1. rhombohedral aluminum fluoride: PBE electron effective mass 0.54 m_e
2. ordered Hf₀.₂₅Zr₀.₇₅O₂ (#121): PBEsol electron effective mass 0.80 m_e
3. BiIn₂GaO₆ (#146): vdW-DF-cx electron effective mass 1.10 m_e
4. GaAl5N3P3 (Cm), +0.5% biaxial strain in the (001) plane: PBEsol electron effective mass 0.26 m_e